Simulation summary

Ta5NbMo6 (Immm), (001) surface, 6.8 Å film / PET-OMat-S (machine-learned potential) / surface energy 2.65 J/m^2
platinum, (311) face, 7.1 Å slab / MACE-MPA-0 (machine-learned potential) / surface energy 1.91 J/m^2; vs experiment: Pt (Fm-3m): mean surface energy = 2.28 J/m² (polycrystal)
V2Ti2O7 (P-1), (010) surface, 5.0 Å film / MACE-MPA-0 (machine-learned potential) / surface energy 0.68 J/m^2
ZrAu2 (I4/mmm), (100) surface, 7.1 Å film / DFT-r2SCAN / surface energy 1.88 J/m^2